Calculated properties

DFT (PBEsol) gives hexagonal AuSrP [P6̄m2, hexagonal] a theoretical electronic band gap of 0.00 eV.